solid Pt(C8H8NO)2 (C8H8NO has SMILES CC([O-])=Cc1ccccn1), molecular crystal, space group P21/c, 2 formula units per primitive cell, hypothetical packing copied from the Pd analogue by r²SCAN+rVV10//rev-vdW-DF2 (remark: the same calculation in rev-vdW-DF2 missed its lab check on differences between like compounds) => magnitude of the static lattice energy (vibrations neglected) 161.0 kJ mol⁻¹, Δ_subH at 298 K 157.2 kJ mol⁻¹
solid Co(tmeda)(C4H14NSi2)2 (C4H14NSi2 has SMILES C[SiH](C)[N-][SiH](C)C), molecular crystal, space group P21/c, 4 formula units per primitive cell by r²SCAN-D4//rev-vdW-DF2 (remark: the same calculation in rev-vdW-DF2 missed its lab check on differences between like compounds) => magnitude of the static lattice energy (vibrations neglected) 125.0 kJ mol⁻¹, ΔH_sub(298 K) estimated as ΔE_static − 2RT 120.0 kJ mol⁻¹, D4 dispersion correction to the static sublimation energy 83.5 kJ mol⁻¹
the sublimation Ga2(C7H16NO2)2(Me)4(s) → Ga2(C7H16NO2)2(Me)4(g) (C7H16NO2 has SMILES COCCNCC(C)(C)[O-]), molecular crystal, space group P-1, 2 formula units per primitive cell, hypothetical packing copied from the Al analogue by PBE0-D4//rev-vdW-DF2 (remark: the same calculation in rev-vdW-DF2 missed its lab check on differences between like compounds) => magnitude of the static lattice energy (vibrations neglected) 127.5 kJ mol⁻¹, ΔH_sub(298 K) estimated as ΔE_static − 2RT 122.5 kJ mol⁻¹, D4 dispersion correction to the static sublimation energy 142.4 kJ mol⁻¹
solid Co(C19H29Si) (C19H29Si has SMILES CC1=C(C)C(C[Si]([c-]2cccc2)(C(C)C)C(C)C)=C1C), molecular crystal, space group P21/c, 4 formula units per primitive cell by r²SCAN+rVV10//rev-vdW-DF2 (remark: the same calculation in rev-vdW-DF2 missed its lab check on differences between like compounds) => magnitude of the static lattice energy (vibrations neglected) 122.0 kJ mol⁻¹, ΔH_sub(298 K) estimated as ΔE_static − 2RT 117.1 kJ mol⁻¹
sublimation In2(C5H10N)2(Me)4(s) → In2(C5H10N)2(Me)4(g) (C5H10N has SMILES [NH-]C1CCCC1), molecular crystal, space group P21, hypothetical packing copied from the Al analogue by r²SCAN-D4//rev-vdW-DF2 (remark: the same calculation in rev-vdW-DF2 missed its lab check on differences between like compounds; the real compound may be bridged, and far less volatile) => magnitude of the static lattice energy (vibrations neglected) 117.2 kJ mol⁻¹, Δ_subH at 298 K 112.0 kJ mol⁻¹, D4 dispersion correction to the static sublimation energy 78.8 kJ mol⁻¹
solid Cr(C6H5Cl)(CO)3 (C6H5Cl has SMILES Clc1ccccc1), molecular crystal, space group P212121, 4 formula units per primitive cell by rev-vdW-DF2 (remark: this method missed its lab check on differences between like compounds; this functional's sublimation energies depend on the pseudopotentials) => magnitude of the static lattice energy (vibrations neglected) 106.4 kJ mol⁻¹, Δ_subH at 298 K 100.4 kJ mol⁻¹, negative of the intermolecular contribution to the lattice energy (−U_inter) 108.4 kJ mol⁻¹, single-molecule energy change on optimisation in vacuo from the solid-state geometry -2.0 kJ mol⁻¹
solid C8H20Sb2 (SMILES C[CH2][Sb]([CH2]C)[Sb]([CH2]C)[CH2]C), molecular crystal, space group P21/c, 4 formula units per primitive cell by r²SCAN+rVV10//rev-vdW-DF2 (remark: the same calculation in rev-vdW-DF2 missed its lab check on differences between like compounds; the crystal's bond lengths may be wrong, to judge by measurements; the crystal's structure is less sure, from a coarse mesh) => magnitude of the static lattice energy (vibrations neglected) 112.1 kJ mol⁻¹, Δ_subH at 298 K 109.8 kJ mol⁻¹
solid Sr(C13H22N)2 (C13H22N has SMILES Cc1c(C)c(CCN(C)C)[c-](C)c1C), molecular crystal, space group R-3c, 6 formula units per primitive cell, hypothetical packing copied from the Ba analogue by rev-vdW-DF2 (remark: this method missed its lab check on differences between like compounds; this functional's sublimation energies depend on the pseudopotentials) => magnitude of the static lattice energy (vibrations neglected) 159.6 kJ mol⁻¹, ΔH_sub(298 K) estimated as ΔE_static − 2RT 154.6 kJ mol⁻¹, negative of the intermolecular contribution to the lattice energy (−U_inter) 163.8 kJ mol⁻¹, single-molecule energy change on optimisation in vacuo from the solid-state geometry -4.2 kJ mol⁻¹
solid MoSn(tBu)2(C5H5)(Me)(CO)3, molecular crystal, space group C2/c, 4 formula units per primitive cell by r²SCAN-D4//rev-vdW-DF2 (remark: the same calculation in rev-vdW-DF2 missed its lab check on differences between like compounds) => magnitude of the static lattice energy (vibrations neglected) 111.9 kJ mol⁻¹, ΔH_sub(298 K) estimated as ΔE_static − 2RT 106.9 kJ mol⁻¹, D4 dispersion correction to the static sublimation energy 72.2 kJ mol⁻¹
solid Al(C8H7F3NO2)3 (C8H7F3NO2 has SMILES Cc1nc(C=C([O-])C(F)(F)F)oc1C), molecular crystal, space group Pbca, 8 formula units per primitive cell by PBE0-D4//rev-vdW-DF2 (remark: the same calculation in rev-vdW-DF2 missed its lab check on differences between like compounds) => magnitude of the static lattice energy (vibrations neglected) 135.9 kJ mol⁻¹, ΔH_sub(298 K) estimated as ΔE_static − 2RT 130.9 kJ mol⁻¹, D4 dispersion correction to the static sublimation energy 146.4 kJ mol⁻¹
solid Cr(C14H17)2 (C14H17 has SMILES Cc1cc2c(C)c(C)c(C)c(C)c2[cH-]1), molecular crystal, space group C2/c, 2 formula units per primitive cell by PBE0-D4//rev-vdW-DF2 (remark: the same calculation in rev-vdW-DF2 missed its lab check on differences between like compounds) => magnitude of the static lattice energy (vibrations neglected) 130.9 kJ mol⁻¹, ΔH_sub(298 K) estimated as ΔE_static − 2RT 126.0 kJ mol⁻¹, D4 dispersion correction to the static sublimation energy 158.5 kJ mol⁻¹
vaporization of 1/2 Pt2(CO)2Cl4(s) as PtCCl2O(g), molecular crystal, space group P42/m, 2 formula units per primitive cell by r²SCAN+rVV10//rev-vdW-DF2 (remark: the same calculation in rev-vdW-DF2 missed its lab check on differences between like compounds) => magnitude of the static lattice energy (vibrations neglected) 170.8 kJ mol⁻¹, Δ_subH at 298 K 165.3 kJ mol⁻¹